Simulation summary

When CH2C* → CHC* + H* on the Si-terminated NiSi2(111) surface is calculated with rev-vdW-DF2 (remark: this method missed its lab check), the activation barrier from the adsorbed reactant is 1.49 eV.